Computed values

| compound | space group | case | method | remark | result | lab value |
|---|---|---|---|---|---|---|
| InGa₅As₃Sb₃ | P3m1, trigonal | +0.8% biaxial strain in the (0001) plane | r2SCAN50 | - | theoretical lowest direct bandgap 2.319 eV; total energy per atom referenced to zero strain 1.747 meV/atom; avg. in-plane stress (+ = tension) 1.315 GPa | - |
| AuAlS2 | I-42d | - | PET-OMat-S+D3(BJ) (machine-learned potential) | - | formation energy from the elements -0.7 eV/atom | - |
| LaScCu₂Ga₂ | P3̄m1, trigonal | at 3 GPa | HSE06 | without LO-TO splitting | top zone-centre optical mode 240 cm-1 | - |
| Sn₅SSe₃Te | R3m, rhombohedral | - | r2SCAN | without LO-TO splitting | top zone-centre optical mode 205 cm-1 | - |
| CsRbLa₂O₄ | P6̄m2, hexagonal | +1.5% biaxial strain in the (0001) plane | PBEsol | - | V/N 20 Å^3/atom | - |
| GaS | Pnnm | - | RS-DDH | - | theoretical band-gap energy 2.8 eV | GaS (phase not stated): band gap 2.53 eV (single crystal, 298 K, indirect) |
| RbICl2 | R-3m | - | LDA | - | average electron effective mass 0.75 mₑ | - |
| BiTiO₃ | R3̄c, rhombohedral | - | PBEsol | - | theoretical band-gap energy 0.0 eV | - |
| NaAlSe₂O₈ | C2/m, monoclinic | - | PBEsol | - | formation energy from the elements -1.4 eV/atom | - |
| Sn₃Se₃S₂Te | P1, triclinic | - | r2SCAN | doubtful: it includes the strain energy of another functional's geometry | formation energy from the elements -0.4 eV/atom | - |
| open-framework Si (Si24) | - | +1% biaxial strain in the (010) plane, other dimensions held | GFN1-xTB (tight binding) | - | theoretical band-gap energy 0.5 eV | unstrained Si (Si24, Cmcm): band gap 1.35 eV (quasi-direct) |
| CrVO4-type AlPO₄ | - | - | r2SCAN | - | theoretical lowest direct bandgap 6.286 eV | - |